YZrAs2 (space group R-3m) by PET-OMAD-S (machine-learned potential) → GH 55.86 GPa, Young's modulus E in the Hill approximation 142.9 GPa, C11 172.8 GPa, C12 61.06 GPa, C13 85.54 GPa, C33 162.0 GPa